Computed values

At the rev-vdW-DF2 level, the reaction H2* → 2 H* on Si-terminated tetragonal WSi2(112) precovered with 14.5 Si per nm² (periodic surface cell of 1.24 square nanometres) (remark: the surface itself rearranges; the layer rearranges into a lower form than its reference; the search may have missed a lower arrangement of the layer) shows a H-H distance in the transition state (breaking bond) of 0.89 Å, a magnitude of the transition state's imaginary frequency (rigid slab) of 386 cm-1, a net Bader charge on the adsorbate in the transition state of -0.22 e and a zero-point correction to the forward barrier of 0.00 eV.

At the rev-vdW-DF2 level, the reaction H2* + Cl* → HCl* + H* on Si-terminated MnP-type RhSi(011) (axes b < a < c) precovered with 8.8 Cl per nm² (periodic surface cell of 1.58 square nanometres) shows a H-H distance in the transition state (breaking bond) of 1.03 Å, a H-Cl distance in the transition state (forming bond) of 1.67 Å, a magnitude of the transition state's imaginary frequency (rigid slab) of 853 cm-1, a net Bader charge on the adsorbate in the transition state of -0.24 e and a zero-point correction to the forward barrier of -0.11 eV.

According to rev-vdW-DF2, H2(ads) → 2 H(ads) on the Ir(211) surface with a preadsorbed hfac coverage of 2.2 nm⁻² (1.82 nm² cell, hfac: hexafluoroacetylacetonate) (remark: the saddle is mainly another motion than the bond's breaking) has a H-H distance in the transition state (breaking bond) of 0.77 Å, a magnitude of the transition state's imaginary frequency (rigid slab) of 226 cm-1, a net Bader charge on the adsorbate in the transition state of 0.02 e and a zero-point correction to the forward barrier of -0.03 eV.

At the rev-vdW-DF2 level, the reaction H2* + Cl* → HCl* + H* on Al-terminated γ-TiAl(110) precovered with 11.0 Cl per nm² (1.37 nm² cell) (remark: the layer has a lower arrangement that the search missed; the barrier may be too high, as the path starts above the reactants' lowest state; the surface itself rearranges; the layer rearranges into a lower form than its reference; may include a further rebuilding of the surface; the layer is metastable) shows a H-H distance in the transition state (breaking bond) of 1.44 Å, a H-Cl distance in the transition state (forming bond) of 1.36 Å, a magnitude of the transition state's imaginary frequency (rigid slab) of 141 cm-1, a net Bader charge on the adsorbate in the transition state of -0.83 e and a zero-point correction to the forward barrier of 0.04 eV.